DFT results

- gas-phase reaction Hf(CH3CH2NCH3)4 + SiH3OH → Hf(CH3CH2NCH3)3(OSiH3) + CH3CH2NHCH3, second reactant: a molecular model of a lone silanol, in its smallest model; surface modeled: silica: ωB97X-D3(BJ) Hf–N bond distance (reacting bond, first reactant) 2.06 Å, Mayer bond order (MBO) of the reactive Hf–N bond in the first reactant 1.04, Hirshfeld charge q_Hf in reactant 1 0.68 e, length of the reacting H–O bond in the second reactant 0.96 Å, MBO(H–O) for the reacting bond in the second reactant 0.94
- gas-phase reaction Hf(CH3O)(MeCp)2(CH3) + cyclo[NHSiH2NHSiH2] → Hf(cyclo[NSiH2NHSiH2])(CH3O)(MeCp)2 + CH4, second reactant: a molecular model of a silazane ring of two Si; surface modeled: silicon nitride: ωB97X-D3(BJ) Hf–N internuclear separation for the new bond in the first-listed product 2.07 Å, BO_Mayer(Hf–N) of the new bond in product 1 0.91, first product's Hirshfeld charge on hafnium 0.61 e, new H–C bond length in the second product 1.10 Å, H–C Mayer bond order in the second product (new bond) 1.00
- gaseous Hf(NH2)⁺, singlet, cation of: amidohafnium: ωB97X-D3(BJ) interatomic distance d(Hf-N) 1.916 Å
- gas-phase reaction Hf(CH3O)3Cp + cyclo[NHSiH2NHSiH2] → Hf(cyclo[NSiH2NHSiH2])(CH3O)2Cp + CH3OH, second reactant: a molecular model of a silazane ring of two Si; surface modeled: silicon nitride: ωB97X-D3(BJ) Hf–N internuclear separation for the new bond in the first-listed product 2.06 Å, BO_Mayer(Hf–N) of the new bond in product 1 0.93, first product's Hirshfeld charge on hafnium 0.72 e, new H–O bond length in the second product 0.96 Å, H–O Mayer bond order in the second product (new bond) 0.98